Computed values

crystal	symmetry	system	theory	result
Ni7PdSi8	P-1	dilute Fe solute	r2SCAN	heat of solution of Fe -0.60 eV; heat of solution of Fe at saturation 0.04 eV; change of volume by one atom of Fe -6.8 Å³
Co8Pd	I4/mmm	dilute Fe solute	r2SCAN	heat of solution of Fe -0.31 eV; heat of solution of Fe at saturation 0.33 eV; change of volume by one atom of Fe -3.9 Å³
MnP-type IrSi	Pnma	dilute Fe solute	r2SCAN	heat of solution of Fe 0.01 eV; heat of solution of Fe at saturation 0.10 eV; change of volume by one atom of Fe -1.4 Å³; binding energy of Fe with a vacancy -0.28 eV
C<sub>6</sub>HfTa<sub>5</sub>	C2/m	Fe at infinite dilution	r2SCAN	heat of solution of Fe 1.52 eV; heat of solution of Fe at saturation 1.52 eV; change of volume by one atom of Fe -3.6 Å³
Co<sub>2</sub>Ir	Cm	Fe at infinite dilution	r2SCAN	heat of solution of Fe -0.11 eV; heat of solution of Fe at saturation 0.45 eV; change of volume by one atom of Fe 1.1 Å³
Hf<sub>5</sub>N<sub>4</sub>	R-3m	Fe at infinite dilution	r2SCAN	heat of solution of Fe 1.65 eV; heat of solution of Fe at saturation 1.85 eV; change of volume by one atom of Fe -3.9 Å³